formula & symmetry & system & theory & remark & result \\
\hline
trigonal Cd3S2Se & P-3m1, No. 164 & biaxial ε∥ = +1.5%, (10-10) plane & r²SCAN & doubtful: the gap is so narrow that the bands may be crossed or inverted & calculated band-gap energy 0.1 eV \\
HfTi3O8 & Pm & - & r²SCAN & - & formation energy per atom -3.3 eV per atom \\
orthorhombic WP2 & - & - & GGA-PBEsol & - & longest center-to-vertex distance in the W coordination polyhedron 2.486 Å \\
rhombohedral Mg2AsF & R3m, No. 160 & - & LDA & - & mean atomic volume 18 Å³/atom \\